Q: What does HSE06+D3 give for Cu$_{2}$Mg$_{2}$Se$_{3}$ (R$\bar{3}$m)?
A: The computed band gap is 2.15 eV.

Q: What does HSE06 hybrid DFT give for Cu$_{3}$NbTeSe$_{3}$ (R3m)?
A: The computed band gap is 1.92 eV.

Q: What does r2SCAN+rVV10 give for La$_{3}$TlO (Pm$\bar{3}$m)?
A: The computed band gap is 0.00 eV.

Task: estimate the HSE06 hybrid DFT result for RbCuPdTe5 (P21/m).
Answer: computed band gap 1.42 eV

Q: What does r2SCAN+rVV10 give for LiClF$_{2}$ (C2)?
A: The computed band gap is 3.36 eV.

Q: What does r2SCAN+rVV10 give for beryllium arsenide (Be$_{3}$As$_{2}$) (I$\bar{4}$2d)?
A: The computed band gap is 0.90 eV.

Task: estimate the r2SCAN meta-GGA result for Lu3Ir (Pnma).
Answer: computed band gap 0.00 eV

Q: What does r2SCAN meta-GGA give for La3Y4Pd2Ag3 (P4/mmm)?
A: The computed band gap is 0.00 eV.